Calculated properties

Formula	Symmetry	Theory	Result
Hf₂O₇Y₂	C2/m, #12	DFT-PBEsol	density 6.141 g/cm3; mean nearest-neighbour distance 2.006 Å; unit-cell parameter a 6.842 Å; length of lattice vector b 9.416 Å; lattice parameter c 5.510 Å; β (conventional cell) 99.78 °
Al₅InN₆	Pm, #6	DFT-PBE	density 4.032 g/cm3; mean nearest-neighbour distance 1.916 Å; unit-cell parameter a 5.523 Å; length of lattice vector b 3.181 Å; lattice parameter c 7.822 Å; β (conventional cell) 90.11 °
MoNb₂O₆V	R3, #146	DFT-PBEsol	density 6.665 g/cm3; mean nearest-neighbour distance 2.020 Å; unit-cell parameter a 4.839 Å; lattice parameter c 15.80 Å; average distance from V to its 6 nearest neighbors 2.023 Å; average distance from Nb to its 6 nearest neighbors 2.085 Å
Al₅As₃Ga₆InSb₉	Cm, #8	DFT (r2SCAN)	density 4.928 g/cm3; mean nearest-neighbour distance 2.588 Å; unit-cell parameter a 7.430 Å; length of lattice vector b 12.87 Å; lattice parameter c 14.24 Å; β (conventional cell) 100.0 °